Calculated properties

Formula, Space group, System, measured, Method, Remark, Result
N2O2S3, No. 15, at p = 4 GPa, -, r2SCAN+D3(BJ), -, cell volume per atom 14.1 Å³ per atom
Mg2HgN2, I4/mmm, -, -, r2SCAN, -, cell volume per atom 12.9 Å³ per atom
LaRhGa6, P4/mmm, -, -, PBEsol, -, minimum optical phonon frequency ω_min at the Γ point (imaginary modes negative) 62.15 cm^-1; ρ_ph(300 K) in the ab plane 17.61 micro-ohm cm; ρ_ph(300 K) along c 29.42 micro-ohm cm; EPC constant λ 0.442; mean free path l_e of conduction electrons at 300 K 7.932 nm
Ba4S7SeSn2, No. 1, -, -, r2SCAN, -, total (electronic + ionic) dielectric constant 13.1
Cs4ZnSb2 (cesium zinc antimonide), No. 166, using the Fr4ZnSb2 cell parameters, -, r2SCAN, -, theoretical band gap E_g 1.13 eV
ZrTi2C (zirconium titanium carbide), No. 12, -, -, vdW-DF3-opt2, -, theoretical band gap E_g 0.00 eV
RuAuZnSn intermetallic, No. 216, -, -, MACE-MPA-0 (machine-learned potential), -, cell volume per atom 16.6 Å³ per atom
KN3, R-3m, -, -, DD-PBE0, -, theoretical band gap E_g 7.79 eV
Sn4SiGe3, Pmm2, -, -, LDA, -, density of states within about 0.2 eV of the Fermi energy 0.124 states/eV per atom
cadmium cyanamide, No. 119, -, -, LDA, -, hole eff. mass (directional harmonic avg.) 0.853 mₑ; stiffness matrix element C11 87.16 GPa; stiffness matrix element C12 30.68 GPa; stiffness matrix element C13 86.04 GPa; stiffness matrix element C33 232.8 GPa
clausthalite (lead selenide), -, sheared by +4.5% between the [110] and [001] axes, "unstrained PbSe (rocksalt, Fm-3m): smallest direct gap = 0.29 eV (300 K, direct)", GW (G0W0@HSE06), -, theoretical minimum direct band gap 0.906 eV
ordered Sn0.5Ge0.5C, No. 65, -, -, r2SCAN, -, ρ 6.125 g/cm3; mean nearest-neighbour (NN) spacing 2.029 Å; cell length a 8.098 Å; lattice parameter b 8.531 Å; unit-cell edge length c 3.381 Å; average bond length from Ge to its 4 closest atoms 1.999 Å
ScGaAl2N4, Pm, -, -, PBEsol, without LO-TO splitting, highest optical phonon frequency at Γ 752 cm^-1
Hf3TaC4 (hafnium tantalum carbide), No. 139, -, -, HSE06, doubtful: it includes the strain energy of another functional's geometry, formation enthalpy -1.01 eV atom⁻¹
germanium ditelluride, No. 136, -, -, PET-OMAD-S (machine-learned potential), -, cell volume per atom 29.8 Å³ per atom
BaY2O2 (barium yttrium oxide), No. 139, -, -, BLYP, -, minimum optical phonon frequency ω_min at the Γ point (imaginary modes negative) 40.09 cm^-1
TaAu3, Pmmn, -, -, r2SCAN, -, formation enthalpy -0.01 eV atom⁻¹
In2Ga2AlAs5 (indium gallium aluminum arsenide), No. 119, -, -, r2SCAN+SOC, -, formation enthalpy -0.45 eV atom⁻¹
Sr3Al2SnGe, Imm2, -, -, vdW-DF3-opt2, -, density of states within about 0.2 eV of the Fermi energy 0.308 states/eV per atom
SrLaAg2Bi2 intermetallic, No. 164, -, -, PBEsol, -, cell volume per atom 28.2 Å³ per atom
rhombohedral double perovskite Ba2BiO6Sb, -, (0001) plane strained biaxially by -1%, -, PBEsol, -, strain energy per atom 2.122 meV per atom; direction-averaged in-plane stress σ_ip (positive for tension) -2.180 GPa
AsAuS2, No. 6, using the AuPS2 cell parameters, -, r2SCAN+D4, -, theoretical minimum direct band gap 0.754 eV
cadmium stannate, No. 55, -, -, DD-r2SCANH, -, theoretical minimum direct band gap 2.893 eV
Ir2CuZn5 intermetallic, No. 139, -, -, MACE-MPA-0 (machine-learned potential), without LO-TO splitting, highest optical phonon frequency at Γ 217 cm^-1